Computed values

the Ni-Cu compound NiCu [Fdd2, orthorhombic] was studied in MEAM (force field), where its E − E(P-6m2 ordering) equals 1.667 meV per atom.

ordered NiSe0.25Te0.75 [P-3m1, trigonal] (ordered, space group P-3m1, 50% unlike pairs) was studied in AM05, where its E − E(P-6m2 ordering) equals -0.694 meV per atom.

Within r2SCAN meta-GGA, MoSSe [P-3m1, trigonal] (remark: doubtful: it includes the strain energy of another functional's geometry) is found to have an E − E(P-6m2 ordering) of -3.227 meV per atom.

Y2CdSe4 [P3m1] (P3m1 order with 25% unlike pairs) was studied in GGA-PBE (remark: doubtful: it includes the strain energy of another functional's geometry), where its E − E(P-6m2 ordering) equals 77.84 meV per atom.